Calculated properties

Hf$_2$Mn$_4$Al$_3$ (space group P-3m1), spins alternating (11-20) planes by PBEsol => net magnetic moment 0.00 μB/atom
Ba3SrSn2O8 (space group Amm2) by LDA (remark: doubtful: it includes the strain energy of another functional's geometry) => formation energy -2.87 eV/atom